First-principles data

With r²SCAN, we obtain for GaNi2Ba (P6_3/mmc) a ratio of absorption cross-section to particle volume for a small sphere suspended in water at wavelengths of 400 to 700 nm of 22 μm²/μm³ and a ratio of absorption cross-section to particle volume for a small sphere suspended in water at wavelengths of 700 to 1350 nm of 7.2 μm²/μm³.
Calculations on Al5Cu3La2 (Ibam) with r²SCAN yield a real permittivity ε′ at 633 nm of 1.6 and an imaginary permittivity ε″ at 633 nm of 18.